Calculated properties

compound & system & theory & remark & result \\
\hline
a-InZnO (In:Zn = 1:5) & O atom (bonded to 4 Zn; 2.82 Å from the defect) at an O vacancy holding two H (charge 0; as two H on metals; the missing O was bonded to 2 In and 2 Zn; nearest metals Zn at 2.1 Å, Zn at 2.1 Å, In at 2.2 Å, In at 2.8 Å and Zn at 3.2 Å) & DFT (r2SCAN) & such values missed their lab check; a learned potential made the glass & nuclear quadrupole coupling constant C_Q of ¹⁷O -2.24 MHz; quadrupole asymmetry parameter η 0.39 \\
elementary step SiH2SiH2SiH2* + * → SiH2SiH2* + SiH2* on Si-terminated Mo5Si3(110) & - & harmonic transition-state theory on optB88-vdW//rev-vdW-DF2 & the same calculation in rev-vdW-DF2 missed its lab check on barriers; the saddle has no imaginary mode on a rigid slab & log10 of the rate constant of the forward reaction in s⁻¹ at 200 °C 1.7; log10 of the rate constant of the forward reaction in s⁻¹ at 300 °C 3.7; log10 of the rate constant of the forward reaction in s⁻¹ at 400 °C 5.0; common logarithm of the rate constant of the back reaction in s⁻¹ per site, at 300 °C and unit coverages 5.1 \\
amorphous InGaZnO4 with 6.9 OH/nm² & band of the scissor of CH2 bonded to C and Zn (one mode per cell) at the reacting site after the step O-H* + ZnEt2 → O-ZnEt* + C2H6, 1.2 nm² surface cell & r2SCAN+rVV10 & not checked against measurements; one small patch, and a learned potential made the glass; noisy force constants; the product may have lower forms & infrared intensity I⊥ (per cell, field perpendicular to the surface plane) 0.8 km/mol \\
hydroxylated monoclinic HfO2(001), with 7.6 bridging OH per nm², then modified (added HF: 0.9 per nm²) & recoil ejection of F from the surface, kick along the outward normal to the F atom, which has 1 F-Hf bond to the surface and lies 0.08 Å below the highest atom, 1.06 nm² cell at 0 K & r2SCAN molecular dynamics & not checked against measurements; the fragment may still share charge with the slab where its flight was stopped; from the kinematics of one elastic head-on hit from behind, so not a sputtering threshold & minimum incident He ion energy to reach the recoil threshold 14.4 eV; minimum incident Ne ion energy to reach the recoil threshold 8.29 eV; minimum incident Ar ion energy to reach the recoil threshold 9.48 eV; minimum incident Kr ion energy to reach the recoil threshold 13.7 eV; minimum incident Xe ion energy to reach the recoil threshold 18.7 eV; critical electron-beam energy for recoil ejection 67.3 keV \\
non-crystalline In–Ga–Zn oxide with [In]:[Ga]:[Zn] = 1:2:1 & O atom (bonded to 1 Ga and 2 Zn; 3.50 Å from the defect) at interstitial H (charge -1; as a hydroxyl; nearest metals In at 2.6 Å, In at 2.6 Å, Ga at 2.7 Å, Ga at 2.8 Å and Ga at 3.0 Å) & DFT (r2SCAN) & not checked against measurements; a learned potential made the glass; metals trap two of the electrons, and in HSE06 such forms are almost never as stable as charge +1; includes a lasting rearrangement of the glass; without the cell's charged background, about 0.2 eV higher per unit of positive charge; with the core hole its sign may differ & O 1s binding energy shift in the initial-state approximation, relative to the O mean in the pristine film -0.13 eV; O 1s binding energy shift without final-state effects, relative to the same atom in the absence of the defect 0.10 eV \\
alpha-quartz SiO2 & nearest-neighbor Cu_i–B_Si pair, total magnetic moment 0 μB for q = 0 and 1 μB for q = -1 & hybrid DFT (HSE06) & one charge is never the lowest (negative U); from an extrapolated curve; such barriers missed their lab check, and real ones can be far lower & electron capture barrier Eb (classical, CCD, initial charge state q = 0) 0.36 eV; electron capture barrier from Marcus theory (initial charge state 0) 0.34 eV; Marcus barrier height for hole trapping at the defect with charge -1 2.10 eV \\
bare β-Ga2O3(010) & ordered monolayer of the alcohol C18H38O (R-OH → RO* + H*, R = octadecyl, H* on a surface anion), molecular coverage 2.91 nm⁻², 2 per periodic cell & rev-vdW-DF2 & - & number of gauche defects in the tails 0 per cell; mean number of adsorbate–substrate bonds 1.5 per molecule; average length of the bonds between the molecule's oxygen and surface gallium 1.94 Å \\
wurtzite ZnO with Na on 4.17% of the cation sites and Ga on 4.17% of the cation sites & stress-free, one quasi-random Zn44Na2Ga2O48 cell, lowest unconstrained path found for polarization reversal in 48 formula units & DFT (PBEsol) & not checked against measurements & polarisation switching barrier 52.6 meV per formula unit \\
atomic O adsorbed on Mo(321) precovered with 2.7 CH2CHCH2 per nm² & 1.11 nm² cell & rev-vdW-DF2 & - & minimum bond length from adsorbed-species oxygen to surface molybdenum 2.00 Å \\
non-crystalline In–Ga–Zn oxide with [In]:[Ga]:[Zn] = 1:3:2 & O atom (neighbours Ga at 1.81 Å (which has 4 O), Ga at 1.82 Å (4 O)), pristine, quenched model 5, 1 eV broadening, energies calibrated against the measured ZnO peak & r2SCAN with a full core hole & such values missed their lab check; a learned potential made the glass & O K-edge XANES onset energy at σ = 0.25 Mb 531.67 eV; centre of gravity of the oxygen K-edge X-ray absorption spectrum over 528–548 eV 538.26 eV; oxygen K-edge absorption peak energy (1st of 3 peaks) 535.1 eV; energy position of oxygen K-edge XANES peak 2 of 3 542.4 eV; O K-edge XANES peak position (peak 3 of 3) 545.4 eV \\
SiO2 on (001)-oriented Si & Si dangling bond (backed by three Si, a centre of the Pb family) near the interface, 0.9 Å into the Si from interface 1, total charge 0, reaction: Si• + H2 → Si-H + H & DFT (r2SCAN) & one path at one site in one model; the released atom ends up bonded, not free; the products have a lower arrangement; the same calculation in HSE06 missed its lab check & relative energy of the final state (zero: separated neutral dangling bond and H2 gas molecule) 0.27 eV \\
a 4-atom Zn cluster on bare Ge(100), with buckled dimers (p(2×2)) & unreacted with the surface & r2SCAN+rVV10 & this method missed its lab check; may include a change of the surface itself & energy change on going from the flat-lying to the heaped or upright form 0.67 eV \\
bare TiN(100) & surface Ti atom (bonded to 5 N, and to Br of the adsorbate; level with the adsorbate-free surface's top heavy atom) beside adsorbed atomic Br, coverage 0.86 per nm² & r2SCAN+rVV10 & - & minimum Ti–N bond length 2.13 Å; maximum Ti–N bond length 2.16 Å; distance from surface Ti to the bonded Br atom of the adsorbate 2.54 Å \\
sinoite (Si2N2O) & Co_Si, charge 0, spin 5/2, about C1 symmetry, nucleus: N with 2 Si at 1.72 Å and 1 Co at 1.81 Å, 1.81 Å from the atom with the most spin & hybrid DFT (HSE06) & - & ¹⁴N HFC principal value Aii (lowest in magnitude) 4.08 MHz; nitrogen-14 hyperfine interaction tensor eigenvalue with the middle absolute value 9.20 MHz; A(¹⁴N) principal value (largest in magnitude) 12.0 MHz; core contribution to A_iso(¹⁴N) -4.50 MHz \\
the reaction WO2* → WO* + O* on Si-terminated tetragonal WSi2(112) precovered with 16.9 Si per nm² & 1.24 nm² cell & rev-vdW-DF2 & the layer has a lower arrangement that the search missed; the surface itself rearranges & W-O bond length in the transition state (breaking bond) 2.60 Å; rigid-slab imaginary frequency at the first-order saddle point, given as a positive number 88 cm⁻¹; Q_ads^TS (Bader, net) -2.38 e; ZPE correction to the forward barrier -0.01 eV \\
intermediate of the gas-phase ligand exchange Ir(hfac)(CO)2 + Si2H6 → IrH(CO)2 + CF3C(O)CHC(CF3)OSiH2SiH3 & singlet, whose only reacting bonds are the old Ir-O and the new Ir-H; hfac: hexafluoroacetylacetonate & ωB97X-D3(BJ) & - & relative entropy at 298 K and 1 bar (vs. separated reactants) -161.7 J/(mol K); d(Ir–Si) of the additional bond between the reactants 2.36 Å; Mayer bond index of the additional Ir–Si bond joining the two reactants 0.89; Σq_Hirshfeld (atoms of reactant 1) 0.14 e \\